Simulation summary

compound	case	functional	remark	mole fraction (at the temperature where the vapor pressure is 1 Torr)
gaseous ZnC7H14O in the saturated vapor over solid Zn4(C5H9O)4(Et)4 (C5H9O has SMILES [O-]CC1CCC1)	I41/a molecular crystal with 2 formula units in the primitive unit cell	rev-vdW-DF2	this method missed its lab check on differences between like compounds; melting and decomposition are ignored; this method overstates metal-organics' vapor pressures, on average over tenfold; this functional's sublimation energies depend on the pseudopotentials	0.37